* Ti3CoIr2Rh3Al3 (Imm2): optB88-vdW (remark: doubtful: it includes the strain energy of another functional's geometry) TiIrRhAl–TiCoRhAl mixing energy (I-4m2 endmembers as reference) 6.384 meV atom⁻¹